Simulation summary

| compound | case | method | remark | result |
|---|---|---|---|---|
| an O vacancy holding two H in amorphous Ga-Zn oxide (Ga:Zn = 2:1) | mean over sites | HSE06 + transition-state theory with r²SCAN prefactors | a learned potential made the glass; not checked against measurements | order of magnitude (log10) of the per-second rate of the lowest-barrier H hop among the metals at 100 °C, charge state 0 1.9 |
| amorphous indium gallium oxide (In:Ga = 1:5 in atomic ratio) with interstitial fluorine | mean over sites | r²SCAN + transition-state theory | a learned potential made the glass; not checked against measurements; a lower hop is often missed; one hop doesn't show how mobile it is | log10 k_hop for F relocating by its lowest-barrier hop, k in s⁻¹, q = -1, 100 °C 0.4; log10 k_hop for F relocating by its lowest-barrier hop, k in s⁻¹, q = -1, 250 °C 4.0; log10 k_hop for F relocating by its lowest-barrier hop, k in s⁻¹, q = -1, 400 °C 6.0 |
| amorphous indium scandium oxide (In:Sc = 5:1 in atomic ratio) with interstitial hydrogen | mean over sites | r²SCAN + transition-state theory | a learned potential made the glass; not checked against measurements | log₁₀ Γ (Γ in s⁻¹), minimum-barrier O-to-O proton hop, charge +1, T = 100 °C 6.0; log₁₀ Γ (Γ in s⁻¹), minimum-barrier O-to-O proton hop, charge +1, T = 250 °C 8.0; log₁₀ Γ (Γ in s⁻¹), minimum-barrier O-to-O proton hop, charge +1, T = 400 °C 9.1 |
| V_O in amorphous Sn-Zn-O (Sn:Zn = 1:2 at. ratio) | mean over sites | HSE06 (relaxed in HSE06) + transition-state theory with r²SCAN prefactors | a learned potential made the glass; not checked against measurements | base-10 logarithm of the transition-state-theory rate (per second) for the lowest-barrier vacancy hop, q = +2, 100 °C 6.0; base-10 logarithm of the transition-state-theory rate (per second) for the lowest-barrier vacancy hop, q = +2, 250 °C 8.0; base-10 logarithm of the transition-state-theory rate (per second) for the lowest-barrier vacancy hop, q = +2, 400 °C 9.1 |
| chlorine substituting for oxygen in amorphous indium gallium oxide with In:Ga = 3:1 | mean over sites | DD-PBE0 + transition-state theory with r²SCAN prefactors | a learned potential made the glass; not checked against measurements; a lower hop is often missed; one hop doesn't show how mobile it is | log10 k_hop for Cl relocating by its lowest-barrier hop, k in s⁻¹, q = +1, 100 °C -4.7; log10 k_hop for Cl relocating by its lowest-barrier hop, k in s⁻¹, q = +1, 250 °C 0.3; log10 k_hop for Cl relocating by its lowest-barrier hop, k in s⁻¹, q = +1, 400 °C 3.1 |
| interstitial H in amorphous In-W-Zn oxide (In:W:Zn = 3:1:2) | mean over sites | HSE06 (relaxed in HSE06) + transition-state theory with r²SCAN prefactors | a learned potential made the glass; not checked against measurements | log10 of the hop rate (s⁻¹) for the lowest-barrier jump of metal-bound H to form a hydroxyl, charge state -1, 100 °C 0.8; log10 of the hop rate (s⁻¹) for the lowest-barrier jump of metal-bound H to form a hydroxyl, charge state -1, 250 °C 4.3; log10 of the hop rate (s⁻¹) for the lowest-barrier jump of metal-bound H to form a hydroxyl, charge state -1, 400 °C 6.2 |
| F on O's site in amorphous In-Zn oxide (In:Zn = 2:1) | mean over sites | r²SCAN + transition-state theory | a learned potential made the glass; not checked against measurements; a lower hop is often missed; one hop doesn't show how mobile it is | log10 k_hop for F relocating by its lowest-barrier hop, k in s⁻¹, q = +1, 100 °C -3.6; log10 k_hop for F relocating by its lowest-barrier hop, k in s⁻¹, q = +1, 250 °C 1.3; log10 k_hop for F relocating by its lowest-barrier hop, k in s⁻¹, q = +1, 400 °C 4.0 |
| interstitial chlorine in amorphous indium gallium zinc oxide (In:Ga:Zn = 2:2:1) | mean over sites | HSE06 + transition-state theory with r²SCAN prefactors | a learned potential made the glass; not checked against measurements; a lower hop is often missed; one hop doesn't show how mobile it is | log10 k_hop for Cl relocating by its lowest-barrier hop, k in s⁻¹, q = -1, 100 °C -6.6; log10 k_hop for Cl relocating by its lowest-barrier hop, k in s⁻¹, q = -1, 250 °C -1.1; log10 k_hop for Cl relocating by its lowest-barrier hop, k in s⁻¹, q = -1, 400 °C 1.9 |
| V_O in amorphous Ga-Zn-O (Ga:Zn = 1:1 at. ratio) | mean over sites | r²SCAN + transition-state theory | a learned potential made the glass; not checked against measurements; leaves out hops that are too fast for the theory, which lowers the mean | base-10 logarithm of the transition-state-theory rate (per second) for the lowest-barrier vacancy hop, q = +2, 250 °C 5.3; base-10 logarithm of the transition-state-theory rate (per second) for the lowest-barrier vacancy hop, q = +2, 400 °C 6.9 |
| H at an O vacancy site in amorphous Sn Zn oxide with Sn and Zn in the atomic ratio 1:1 | mean over sites | HISS + transition-state theory with r²SCAN prefactors | a learned potential made the glass; not checked against measurements; in r2SCAN it would probably ionise first at some sites | log10 of the hop rate (s⁻¹) for the lowest-barrier jump of metal-bound H to form a hydroxyl, charge state +1, 100 °C -1.0; log10 of the hop rate (s⁻¹) for the lowest-barrier jump of metal-bound H to form a hydroxyl, charge state +1, 250 °C 3.0; log10 of the hop rate (s⁻¹) for the lowest-barrier jump of metal-bound H to form a hydroxyl, charge state +1, 400 °C 5.3 |
| oxygen vacancy in 2:1:1 amorphous In-Ga-Zn oxide (In:Ga:Zn cation ratio) | mean over sites | DD-PBE0 + transition-state theory with r²SCAN prefactors | a learned potential made the glass; not checked against measurements; leaves out hops that are too fast for the theory, which lowers the mean | base-10 logarithm of the transition-state-theory rate (per second) for the lowest-barrier vacancy hop, q = +2, 250 °C 6.7; base-10 logarithm of the transition-state-theory rate (per second) for the lowest-barrier vacancy hop, q = +2, 400 °C 8.1 |
| interstitial hydrogen in amorphous indium gallium magnesium oxide (In:Ga:Mg = 1:1:1) | mean over sites | r²SCAN + transition-state theory | a learned potential made the glass; not checked against measurements; in r2SCAN it would probably ionise first at some sites | order of magnitude (log10) of the per-second rate of the lowest-barrier H hop among the metals at 100 °C, charge state -1 2.0; order of magnitude (log10) of the per-second rate of the lowest-barrier H hop among the metals at 250 °C, charge state -1 5.2; order of magnitude (log10) of the per-second rate of the lowest-barrier H hop among the metals at 400 °C, charge state -1 7.0 |
| O vacancy holding two H in amorphous In-Ga-Zn oxide (In:Ga:Zn = 3:2:1) | mean over sites | HISS + transition-state theory with r²SCAN prefactors | a learned potential made the glass; not checked against measurements; in r2SCAN it would probably ionise first at some sites | decimal logarithm of the per-second rate of the lowest-barrier step from two metal-bonded H to one metal-bonded H plus a hydroxyl group at 100 °C, charge 0 -5.0; decimal logarithm of the per-second rate of the lowest-barrier step from two metal-bonded H to one metal-bonded H plus a hydroxyl group at 250 °C, charge 0 0.1; decimal logarithm of the per-second rate of the lowest-barrier step from two metal-bonded H to one metal-bonded H plus a hydroxyl group at 400 °C, charge 0 3.0 |